First-principles data

| Formula | Symmetry | System | Method | Result |
|---|---|---|---|---|
| Mo2W2Ir2PtAg | Pmm2 | 1 + 1 superlattice | PBEsol | formation energy -0.10 eV per atom |
| RhIrCr2Nb4 | P4/mmm | 1/1 SL | MACE-MPA-0 (machine-learned potential) | shear modulus (Hill average) 49.87 GPa; Young's modulus (Hill average) 139.4 GPa; elastic constant C11 287.2 GPa; elastic constant C12 182.5 GPa; elastic constant C13 204.2 GPa; elastic constant C33 296.0 GPa |
| Ga6CdLiCa2 | P-4m2 | 1/1 SL | PET-MAD-S 1.6 (machine-learned potential) | bulk modulus 53 GPa |
| BiGaInCoLa | Pmm2 | 2/2 SL | HSE06 | density of states within about 0.4 eV of the Fermi level 0.454 states/eV per atom |